First-principles data

According to PBEsol ΔSCF on r²SCAN+rVV10 geometries, a surface Hf atom (bonded to 6 O, and to Ru of the adsorbate; 1.6 Å below the adsorbate-free surface's top heavy atom) beside the adsorbed product of the step O-H* + Ru(EtCp)(dmpd) → O-Ru(EtCp)* + Hdmpd (dmpd = 2,4-dimethylpentadienyl) on hydroxylated (-111) face of monoclinic-phase HfO2 bearing 2.3 terminal and 2.3 bridging OH groups per square nanometer (coverage 0.76 per nm²) (remark: its lab check passed, but had no case like this; its calibration, in a metal, may not carry over; the product may have lower forms; less sure for a transition metal in a compound) has a Hf 4f7/2 binding energy (referenced to the vacuum level of the adsorbate-free surface, calibrated to one measured line) of 20.66 eV.